Calculated properties

Within GAM, Ba2CaGa4MgPt4 [C2/m] is found to have a near-Fermi-level density of states (DOS, window half-width ≈ 0.4 eV) of 0.506 states/eV per atom. Within DFT-HSE06, rhombohedral AlBiO3 is found to have a computed maximum gap around the Fermi energy of 4.138 eV and a computed ε(lowest unoccupied) − ε(highest occupied) of 4.138 eV. Within HSE12s, a neutral oxygen-site vacancy in B2La5N4O2 [P-1] (26-atom cell) is found to have a near-Fermi-level density of states (DOS, window half-width ≈ 0.4 eV) of 0.222 states/eV per atom. Within DFT-HSE06, neutral antisite zinc on the hafnium sublattice in HfScZn2 [P4/mmm] (32-atom cell, from the pure elements) (remark: doubtful: it includes the strain energy of another functional's geometry) is found to have a defect formation energy of 0.46 eV.